* clean Al(111) single-crystal surface, ordered monolayer of the phosphonic acid C2H7O3P (R-PO(OH)2 → RPO3H* + ½ H2, R = ethyl), 3.63 molecules per nm², 1 per cell: BEEF-vdW on rev-vdW-DF2 geometries (remark: not checked against measurements) work function Φ of the uncoated substrate 4.29 eV